formula & space group & case & method & result \\
\hline
trigonal AlYO$_3$ & P3m1 & - & PBEsol & hole eff. mass (directional harmonic avg.) 1.279 m_e; Hill shear modulus 34.16 GPa; VRH-averaged elastic modulus E 92.15 GPa; single-crystal elastic constant C11 267.2 GPa; single-crystal elastic constant C12 134.1 GPa \\
Ga3BP4 & P-43m & - & PET-OMat-S (machine-learned potential) & Hill shear modulus 58.78 GPa; VRH-averaged elastic modulus E 144.8 GPa; highest zone-center phonon frequency of the computed cell 569.4 cm^-1; energy relative to the composition-weighted average of BP and GaP in their F$\bar{4}$3m forms 136.6 meV per atom; ν$_{VRH}$ 0.232; Vickers hardness (empirical model) 8.876 GPa \\
hexagonal tungsten carbide & - & +2% equibiaxial strain in (0001) & r2SCAN & density of states N(E) averaged over approximately E$_F$ ± 0.2 eV 0.145 states/eV per atom; intraband plasma frequency ω$_p$ (isotropic average) 3.142 eV; free-carrier plasma energy in the ab plane 3.334 eV; ω$_p$ ∥ c 2.718 eV; ⟨ρλ⟩ (orientational average) 27.17 10⁻¹⁶ Ω m²; resistivity–mean free path product in the basal plane 23.94 10⁻¹⁶ Ω m² \\
tetragonal ZrTaC$_2$ & P4/mmm & - & PET-OMAD-S (machine-learned potential) & E$_f$ -0.85 eV/atom \\